Calculated properties

DFT-r2SCAN run on low-density amorphous structure of InGaZnO4 at 5.53 grams per cubic centimetre, In atom (bonded to 5 O; 3.61 Å from the defect) at interstitial H (charge -1; as H on metal; nearest metals In at 1.9 Å, In at 2.0 Å, In at 3.6 Å, In at 3.7 Å and In at 3.7 Å) (remark: not checked against measurements; a learned potential made the glass; usually not the lowest form at this charge; without the cell's charged background, about 0.2 eV higher per unit of positive charge; with the core hole its sign may differ) finished: In 1s binding energy shift without final-state effects, relative to the In average in the defect-free film = 0.00 eV, ΔEB(In 1s, initial state) with respect to the same site in the defect-free cell = 0.04 eV